DFT results

Ag2Se (space group Pnma), (010) surface, 4.8 Å film | r²SCAN+D3(BJ)-ATM | surface energy 0.47 J/m2
N3 Sc2 Zr1 (space group P-3m1, trigonal), (10-10) surface, t_film = 8.3 Å | optB88-vdW (remark: doubtful: it includes the strain energy of another functional's geometry) | surface energy 3.10 J/m2
As1 Ga2 In1 Sb2 (space group Cm, monoclinic), (010) surface, t_film = 6.5 Å | DFT-PBEsol | surface energy 0.55 J/m2
Al2 Ba1 Pt1 (space group Cmcm, orthorhombic), (001) surface, t_film = 11.0 Å | r²SCAN+SOC | surface energy 1.01 J/m2
In1 N1 Sc2 (space group Cmcm, orthorhombic), (001) surface, t_film = 6.7 Å | PET-OMAD-S (machine-learned potential) | surface energy 1.09 J/m2
MgCN2 (space group P63/mmc), (11-20) surface, 6.5 Å film | DFT-r2SCAN | surface energy 0.79 J/m2
KTiS2 (space group R3m), (11-20) surface, 7.1 Å film | DFT-r2SCAN | surface energy 0.32 J/m2
Hf3Ti2C2N3 (space group Imm2), (010) surface, 8.9 Å film | DFT (LDA) (remark: doubtful: it includes the strain energy of another functional's geometry) | surface energy 1.97 J/m2
Cu1 Ir1 Mg4 (space group P4/mmm, tetragonal), (110) surface, t_film = 9.1 Å | PET-OMat-S (machine-learned potential) | surface energy 1.12 J/m2
Sc4TiAs5 (space group I4/m), (110) surface, 11.9 Å film | DFT-HSE06 (remark: doubtful: it includes the strain energy of another functional's geometry) | surface energy 1.12 J/m2
Ir7 Rh2 (space group P-31m, trigonal), (11-20) surface, t_film = 9.4 Å | r²SCAN+D3(BJ)+SOC (remark: doubtful: it includes the strain energy of another functional's geometry) | surface energy 3.44 J/m2
Ag1 Co1 Zr4 (space group P4/mmm, tetragonal), (110) surface, t_film = 6.8 Å | DFT-PBEsol | surface energy 1.86 J/m2
Al6 Co3 Ni2 Rh1 (space group C2/m, monoclinic), (001) surface, t_film = 18.3 Å | CHGNet 0.3.0 (machine-learned potential) | surface energy 1.15 J/m2
Cu2 Nb3 (space group I4/mmm, tetragonal), (110) surface, t_film = 4.6 Å | DFT-r2SCAN | surface energy 2.01 J/m2
Ni2SnSb (space group P-6m2), (11-20) surface, 5.9 Å film | MACE-MPA-0 (machine-learned potential) | surface energy 1.06 J/m2
Bi1 Cl6 Cs1 Pb1 (space group P312, trigonal), (11-20) surface, t_film = 3.7 Å | DFT-HSE06 | surface energy 0.16 J/m2
Ca1 Cl1 Fe1 O2 (space group C2/m, monoclinic), (100) surface, t_film = 18.7 Å | DFT-HSE06 (remark: not the ground state; doubtful: it includes the strain energy of another functional's geometry) | surface energy 0.81 J/m2
Co3 Mo1 Si5 (space group P3m1, trigonal), (11-20) surface, t_film = 7.5 Å | DFT-HSE06 (remark: doubtful: it includes the strain energy of another functional's geometry) | surface energy 2.25 J/m2
Fr2WOCl5 (space group I4mm), (100) surface, 7.1 Å film | PET-MAD-S 1.6 (machine-learned potential) | surface energy 0.19 J/m2
In1 Li2 Sb1 Se4 (space group I-4m2, tetragonal), (100) surface, t_film = 13.9 Å | DFT-PBEsol | surface energy 0.27 J/m2
ScNi2Al2 (space group P4/nmm), (100) surface, 5.7 Å film | DFT-r2SCAN | surface energy 1.78 J/m2
Sc4SnBiN2 (space group P-6m2), (11-20) surface, 8.3 Å film | DFT-PBEsol | surface energy 1.42 J/m2
Al1 La5 Mg4 (space group P4/mmm, tetragonal), (110) surface, t_film = 8.2 Å | DFT-PBEsol | surface energy 0.88 J/m2
Bi1 Pd8 Pt2 (space group C2/m, monoclinic), (100) surface, t_film = 6.9 Å | DFT-PBEsol | surface energy 2.25 J/m2